First-principles data

At the r2SCAN meta-GGA level, tetragonal scandium manganese germanide ScMnGe [P4/nmm, No. 129] shows an enthalpy of formation of -0.66 eV atom⁻¹. According to r2SCAN meta-GGA, orthorhombic EuRhPt intermetallic [Imma, No. 74] has an enthalpy of formation of -0.82 eV atom⁻¹. According to DFT (PBE), orthorhombic Ta<sub>3</sub>W<sub>4</sub>Al intermetallic [Imm2, No. 44] has an enthalpy of formation of -0.04 eV atom⁻¹. According to r2SCAN meta-GGA, Ba2YInSe5 [Cmc21] has an enthalpy of formation of -1.93 eV atom⁻¹.